First-principles data

With rVV10, we obtain for SnGeBi4Se8 (C2/m) an energy of formation of -0.4 eV/atom.